## hexagonal BaPdO3 in P6322, #182
SG4 results
Debye temperature from elastic constants: 316.3 K

## Cs2AcLaS3O in Pm
PBEsol results
Debye temperature from elastic constants: 203.2 K

## orthorhombic KNa2As in Pmmn, #59
PET-OMat-S (machine-learned potential) results
Debye temperature from elastic constants: 215.4 K

## tetragonal LaHfIr2 in P4/mmm, #123
HISS results
Debye temperature from elastic constants: 271.6 K

## orthorhombic ScNi4Ga in Cmmm, #65
PBEsol results
Debye temperature from elastic constants: 457.3 K

## tetragonal CrMnAl in I4mm, #107
PBEsol results
Debye temperature from elastic constants: 683.7 K

## rhombohedral CsBiS2 in R3m, #160
PBEsol results
Debye temperature from elastic constants: 205.0 K

## tetragonal Li2LaAlO4 in I-42m, #121
PBEsol results
Debye temperature from elastic constants: 517.8 K

## trigonal Ba3O2Se in P-3m1, #164
PBEsol results
Debye temperature from elastic constants: 250.0 K

## tetragonal BaCa2Mg in P4/mmm, #123
PBEsol results
Debye temperature from elastic constants: 185.4 K

## YScPdCu in F-43m
PBEsol results
Debye temperature from elastic constants: 262.0 K

## trigonal TlGa4AlP6 in P3m1, #156
PBEsol results
Debye temperature from elastic constants: 377.2 K